Simulation summary

formula; space group; system; theory; remark; ionisation energy [eV]
YH2Cl; P6/mmm; (11-20) surface, 11.4 Å film; hybrid DFT (HSE06); -; 5.4
MgCdSeTe; Cc; (010) surface, 4.4 Å film; hybrid DFT (HSE06); -; 6.4
rhombohedral neodymium oxide fluoride; R-3m, #166; (0001)-oriented surface, 13.0 Å film; DFT-PBEsol; doubtful: the run may have ended in a false, metastable or unconverged electronic or spin state; 4.1
CdIn2GeAs4; I-42m, #121; (1 0 0)-oriented surface, 9.0 Å film; hybrid DFT (HSE06); -; 5.2